Calculated properties

Calculations on rhombohedral RbIF<sub>6</sub> (R-3m, no. 166) with DFT (PBEsol) yield a calculated energy band gap of 3.89 eV.
Calculations on monoclinic Sc<sub>2</sub>TaNbO<sub>8</sub> (P2, no. 3) with r2SCAN meta-GGA yield a 50th-percentile optical transition energy of 7.809 eV.
With r2SCAN meta-GGA, we obtain for cubic ScTiMn<sub>4</sub> (F-43m, no. 216) (spins up-up-down-down) (remark: doubtful: it includes the strain energy of another functional's geometry) an E − E(FM start) of -146.9 meV per Mn atom.
With HSE06 hybrid DFT, we obtain for orthorhombic RhCo<sub>3</sub>Ni (Imm2, no. 44) (remark: doubtful: it includes the strain energy of another functional's geometry) a formation energy from the elements of -0.05 eV atom⁻¹.